We ran PBE0-D3(BJ)/SMD//B3LYP-D4 on the aqueous cleavage of the Si-O bond of Si(OH)2F-OSiH3 (a cluster model of SiO2) by HF2⁻ (4 further explicit waters, etchant at 1 mol/L, associative path) (remark: this method missed its lab check; in ωB97M-V/SMD it lies below a neighboring minimum, so is no barrier from that side) and found that its Gibbs free energy change from the isolated reactants to the second transition state (hydrogen transfer) at 25 °C is 30.3 kJ/mol.

We ran ωB97M-V/C-PCM//B3LYP-D4 on the oxidative attack of H2O2 on the Ga–As bond of the Ga(OH)2(H2O)–AsH2 cluster model of GaAs in water (6 further explicit waters, etchant at 1 mol/L, multistep oxidation) (remark: this method missed its lab check; probably too high, as this functional overestimates saddles with a long O-O bond; includes the metal's uptake of water; the metal may hold too few waters) and found that its Gibbs free energy change from the free reactants to the second transition state (As–O bond forms as the Ga–As and O–O bonds break and hydrogen is transferred) at 25 °C is 99.6 kJ/mol.

We ran PBE0-D3(BJ)/SMD//B3LYP-D4 on the cleavage of the Ge–O bond by HCl in water for the Ge(SiH3)3-OH cluster model of SiGe (3 further explicit waters, etchant at 1 mol/L, its parts already together, associative path) (remark: this method missed its lab check; no saddle was found, so a constrained structure stands in for it) and found that its ΔG‡(TS2) with respect to the separated reactants for Ge–O bond scission at 25 °C is -0.8 kJ/mol.

We ran ωB97M-V/C-PCM//B3LYP-D4 on Ga(OH)2(H2O)–AsH2 + H2O (aqueous Ga–As cleavage, GaAs cluster model) (no further explicit waters, etchant at 1 mol/L, hydrolysis) (remark: this method missed its lab check; includes the metal's uptake of water; the metal may hold too few waters) and found that its ΔG‡(TS2) with respect to the separated reactants for Ga–As bond scission at 25 °C is 37.5 kJ/mol.

When the aqueous cleavage of the Si-N bond of Si(CH3)2(NH2)-NHSiH3 (a cluster model of SiCN) by HF with H3PO4 (3 further explicit waters, etchant at 1 mol/L, its parts already together, associative path) is calculated with ωB97M-V/C-PCM//B3LYP-D4 (remark: this method missed its lab check; in ωB97M-V/SMD it lies below a neighboring minimum, so is no barrier from that side), the Gibbs free energy change from the isolated reactants to the second transition state (hydrogen transfer) at 25 °C is -13.5 kJ/mol.

We ran ωB97M-V/C-PCM//B3LYP-D4 on the aqueous cleavage of the Ge-Ge bond of Ge(GeH3)(OH)F-GeH3 (a cluster model of germanium) by HF2⁻ (3 further explicit waters, etchant at 1 mol/L, associative path) (remark: this method missed its lab check; no saddle was found, so a constrained structure stands in for it) and found that its relative Gibbs energy of TS2 (Ge-Ge cleavage, 25 °C, separated reactants = 0) is 120.1 kJ/mol.

When the reaction of the SiGe model cluster Si(GeH3)2(OH)-GeH3 with HF2⁻ and NH4⁺ in water that breaks the Si–Ge bond (3 further explicit waters, etchant at 1 mol/L, its parts already together, associative path) is calculated with PBE0-D3(BJ)/SMD//B3LYP-D4 (remark: this method missed its lab check; no saddle was found, so a constrained structure stands in for it), the ΔG‡(TS2) with respect to the separated reactants for Si–Ge bond scission at 25 °C is 66.9 kJ/mol.

When the aqueous cleavage of the Si-O bond of Si(OH)2F-OH by HF2⁻ with NH4⁺ (3 further explicit waters, etchant at 1 mol/L, its parts already together, associative path) is calculated with DLPNO-CCSD(T)/CBS//B3LYP-D4 plus ωB97M-V/SMD solvation (remark: this method missed its lab check; in ωB97M-V/SMD it lies below a neighboring minimum, so is no barrier from that side), the Gibbs free energy change from the isolated reactants to the second transition state (hydrogen transfer) at 25 °C is 22.8 kJ/mol.

We ran r2SCAN-D4/SMD//B3LYP-D4 on the breaking of the Sc-O bond in a cluster model of Sc2O3, Sc(OH)F(H2O)-OSc(OH)2(H2O), by aqueous H2O2 along a pathway that preserves the latter's O-O bond (3 further explicit waters, etchant at 1 mol/L, a path on which the metal first binds the new group) (remark: this method missed its lab check; in ωB97M-V/SMD it lies below a neighboring minimum, so is no barrier from that side; includes the metal's uptake of water; the metal may hold too few waters; forms with a further bridge, which can be much lower, were left out) and found that its Gibbs free energy change from the isolated reactants to the second transition state (hydrogen transfer) at 25 °C is -93.9 kJ/mol.

When the aqueous cleavage of the Si-N bond of Si(NHSiH3)(NH2)2-NHSiH3 (a cluster model of silicon nitride) by water (helped by NH3) (3 further explicit waters, etchant at 1 mol/L, associative path) is calculated with r2SCAN-D4/SMD//B3LYP-D4 (remark: this method missed its lab check; in ωB97M-V/SMD it lies below a neighboring minimum, so is no barrier from that side), the relative Gibbs energy of TS2 (2 H transfers, 25 °C, separated reactants = 0) is 43.7 kJ/mol and the ΔG(isolated reactants → Si–N cleavage TS4) at 25 °C is 27.0 kJ/mol.

We ran ωB97M-V/SMD//B3LYP-D4 on aqueous-phase acidic hydrolysis of the silicon–nitrogen bond by H3O⁺ in silicon nitride modeled as the Si(NHSiH3)2F-NHSiH3 cluster (3 further explicit waters, etchant at 1 mol/L, associative path) (remark: this method missed its lab check; in ωB97M-V/SMD it lies below a neighboring minimum, so is no barrier from that side) and found that its Gibbs free energy change from the isolated reactants to the second transition state (hydrogen transfer) at 25 °C is 31.7 kJ/mol and its Gibbs energy ΔG of transition state 3 (hydrogen transfer step) with respect to infinitely separated reactants at 25 °C is 29.2 kJ/mol.

When the aqueous oxidation of the Si-H bond of Si(SiH3)(CH3)(OH)-H (a cluster model of silicon with carbon) by peracetic acid (3 further explicit waters, etchant at 1 mol/L, multistep oxidation) is calculated with PBE0-D3(BJ)/SMD//B3LYP-D4 (remark: this method missed its lab check; in ωB97M-V/SMD it lies below a neighboring minimum, so is no barrier from that side), the relative Gibbs energy of TS2 (2 H transfers, 25 °C, separated reactants = 0) is 76.7 kJ/mol.

We ran ωB97M-V/C-PCM//B3LYP-D4 on the aqueous cleavage of the Si-O bond of Si(OH)3-OC(O)CH3 (a cluster model of deposited SiO2) by water (helped by H3PO4) (3 further explicit waters, etchant at 1 mol/L, associative path) (remark: this method missed its lab check; in ωB97M-V/SMD it lies below a neighboring minimum, so is no barrier from that side) and found that its Gibbs free energy change from the isolated reactants to the second transition state (hydrogen transfer) at 25 °C is 40.3 kJ/mol.

We ran LC-ωPBE-D3(BJ)/SMD//B3LYP-D4 on the aqueous cleavage of the In-P bond of In(OH)2(H2O)-PH2 (a cluster model of InP) by OH⁻ (no further explicit waters, etchant at 1 mol/L, hydrolysis) (remark: this method missed its lab check; in ωB97M-V/SMD it lies below a neighboring minimum, so is no barrier from that side; includes the metal's uptake of water; the metal may hold too few waters; with so few waters the separated reactants lie too high, so the etchant seems too reactive) and found that its Gibbs free energy change from the isolated reactants to the second transition state (hydrogen transfer) at 25 °C is 15.2 kJ/mol.

We ran ωB97M-V/C-PCM//B3LYP-D4 on Ge–Si bond oxidation by aqueous H2O2/HF in the GeH(OH)2-SiH3 cluster model of SiGe (3 further explicit waters, etchant at 1 mol/L, its parts already together, multistep oxidation) (remark: this method missed its lab check; no saddle was found, so a constrained structure stands in for it) and found that its Gibbs free energy of TS2 (Si–O bond formation) relative to the separated reactants at 25 °C is -3.0 kJ/mol and its ΔG(isolated reactants → Si–F cleavage TS4) at 25 °C is 18.6 kJ/mol.

When acid hydrolysis of the Si–H bond in Si(OH)3-H by aqueous H3O⁺ (3 further explicit waters, etchant at 1 mol/L, associative path) is calculated with ωB97M-V/SMD//B3LYP-D4 (remark: this method missed its lab check; in ωB97M-V/SMD it lies below a neighboring minimum, so is no barrier from that side; a structure keeps a stray imaginary mode; probably too high, as the hydronium must stay beside the bond), the Gibbs free energy change from the isolated reactants to the second transition state (hydrogen transfer) at 25 °C is 65.3 kJ/mol.

When the aqueous cleavage of the Si-O bond of Si(OH)F2-OSiH3 (a cluster model of SiO2) by HF with H3PO4 (3 further explicit waters, etchant at 1 mol/L, its parts already together, associative path) is calculated with LC-ωPBE-D3(BJ)/SMD//B3LYP-D4 (remark: this method missed its lab check), the Gibbs free energy change from the isolated reactants to the second transition state (hydrogen transfer) at 25 °C is 40.5 kJ/mol and the free energy of intermediate 2 (an adduct) with respect to the isolated reactants at 25 °C is 38.6 kJ/mol.

We ran LC-ωPBE-D3(BJ)/SMD//B3LYP-D4 on the aqueous Zr(OH)3-OZr(OH)3 + H2PO4⁻ reaction (Zr–O cleavage, ZrO2 cluster model) (3 further explicit waters, etchant at 1 mol/L, a path on which the metal first binds the new group) (remark: this method missed its lab check; in ωB97M-V/SMD it lies below a neighboring minimum, so is no barrier from that side; includes the metal's uptake of water; the metal may hold too few waters; forms with a further bridge, which can be much lower, were left out) and found that its Gibbs free energy change from the isolated reactants to the second transition state (hydrogen transfer) at 25 °C is -98.2 kJ/mol.

When the aqueous cleavage of the Si-O bond of Si(OH)3-OH by HF (6 further explicit waters, etchant at 1 mol/L, associative path) is calculated with LC-ωPBE-D3(BJ)/SMD//B3LYP-D4 (remark: this method missed its lab check; in ωB97M-V/SMD it lies below a neighboring minimum, so is no barrier from that side), the Gibbs free energy change from the isolated reactants to the second transition state (hydrogen transfer) at 25 °C is 32.5 kJ/mol.

We ran LC-ωPBE-D3(BJ)/SMD//B3LYP-D4 on the hydrolysis of the Ge-Ge bond in GeH2(GeH3)-GeH3 (a cluster model of germanium) in aqueous solution (6 further explicit waters, in pure water, direct path with no adduct) (remark: this method missed its lab check; in ωB97M-V/SMD it lies below a neighboring minimum, so is no barrier from that side) and found that its Gibbs free energy change from the isolated reactants to the second transition state (hydrogen transfer) at 25 °C is 163.8 kJ/mol.